First-principles data

CdTe, +2.4% [111] uniaxial strain, lateral dimensions fixed; PET-OMAD-S (machine-learned potential); strain energy 4.036 meV per atom; longitudinal stress in uniaxial tension (+) or compression (−) 1.554 GPa